Simulation summary

monoclinic Ba1 Hf1 O5 Si1 (C2/c, #15) | N12-SX | calculated band gap 6.34 eV